First-principles data

We ran r²SCAN+rVV10 on a C atom (in C7H8OSi; bonded to 3 H and O) of the adsorbed product of the step O-H* + O-SiPh(OMe)2* → (O)2SiPh(OMe)* + MeOH (earlier: SiPh(OMe)3 binds at O-H and loses OMe as MeOH) on amorphous SiO₂ bearing 4.1 OH groups per square nanometer (coverage 0.69 × 10¹⁴ cm⁻²) (remark: one small patch, and a learned potential made the glass; the surface is metastable, as it has a lower form; the product may have lower forms) and found that its carbon–hydrogen bond length is 1.09 Å, its carbon–oxygen bond length is 1.44 Å and its height relative to the topmost heavy atom of the surface before adsorption is 1.8 Å.

We ran r²SCAN+rVV10 on a C atom (bonded to H and 2 C; one of 2 alike) of intact adsorbed Mo(C6H6)2 on uncovered (0001) face of ruthenium (coverage 0.99 × 10¹⁴ cm⁻²) (remark: partly dissociated, with a bond stretched by over 18%; at best metastable, as a reacted form is lower) and found that its carbon–hydrogen bond length is 1.09 Å, its minimum C–C bond length is 1.40 Å, its longest C–C bond length is 1.45 Å and its height relative to the topmost heavy atom of the surface before adsorption is 2.8 Å.

We ran r²SCAN+rVV10 on a C atom (bonded to 3 H and Si; one of 3 alike) of intact adsorbed SiMe3(NMe2) on fluorinated m-HfO₂(1̄11) at a coverage of 18.3 F atoms nm⁻² (coverage 0.76 × 10¹⁴ cm⁻²) (remark: the surface is metastable, as it has a lower form; a bond of the surface opens) and found that its carbon–hydrogen bond length is 1.09 Å, its carbon–silicon bond length is 1.86 Å and its height relative to the topmost heavy atom of the surface before adsorption is 2.1 Å.

When a C atom (bonded to H, O and C) of intact adsorbed butanal on amorphous Al₂O₃ bearing 7.2 OH groups per square nanometer (coverage 0.90 × 10¹⁴ cm⁻²) is calculated with r²SCAN+rVV10 (remark: one small patch, and a learned potential made the glass; the surface is metastable, as it has a lower form), the carbon–hydrogen bond length is 1.10 Å, the carbon–oxygen bond length is 1.23 Å, the internuclear distance of the carbon-carbon bond is 1.48 Å and the height relative to the topmost heavy atom of the surface before adsorption is 0.7 Å.

When a C atom (bonded to H, 2 C and Ru, and to Ir of the surface) of intact adsorbed Ru(EtCp)2 on uncovered (111) face of iridium (coverage 0.98 × 10¹⁴ cm⁻²) is calculated with r²SCAN+rVV10 (remark: partly dissociated, with a bond stretched by over 18%; at best metastable, as a reacted form is lower), the carbon–hydrogen bond length is 1.33 Å, the internuclear distance of the carbon-carbon bond is 1.47 Å, the carbon–ruthenium bond length is 2.20 Å, the C(adsorbate)-Ir(surface) bond distance is 2.07 Å and the height relative to the topmost heavy atom of the surface before adsorption is 2.2 Å.

We ran r²SCAN+rVV10 on a C atom (in C5H13O2Si; bonded to 2 H, C and Si) of the adsorbed product of the step N-H* + Si(nPr)(OMe)3 → N-Si(nPr)(OMe)2* + MeOH on NH₂/NH-terminated β-Si₃N₄(0001) with 6.0 NH₂ nm⁻² and 6.0 NH nm⁻² (coverage 0.67 × 10¹⁴ cm⁻²) (remark: the product may have lower forms) and found that its carbon–hydrogen bond length is 1.10 Å, its internuclear distance of the carbon-carbon bond is 1.53 Å, its carbon–silicon bond length is 1.86 Å and its height relative to the topmost heavy atom of the surface before adsorption is 2.6 Å.

When a C atom (bonded to H, 2 C and Co, and to 2 Mo of the surface) of intact adsorbed CoCp2 on bare Mo(110) (coverage 0.89 per nm²) is calculated with r²SCAN+rVV10 (remark: partly dissociated, with a bond stretched by over 18%), the carbon–hydrogen bond length is 1.19 Å, the minimum C–C bond length is 1.47 Å, the longest C–C bond length is 1.50 Å, the carbon–cobalt bond length is 2.42 Å, the minimum C–Mo bond distance to the substrate is 2.25 Å and the longest C–Mo(surf) bond length is 2.51 Å.

We ran HSE06 at r²SCAN's lattice on a C–H defect pair (C_Si–Hᵢ) in diamond cubic Si (q = 0, C3v) and found that its d(C–H) at the defect (64-atom host supercell, 1 k-point) is 1.117 Å.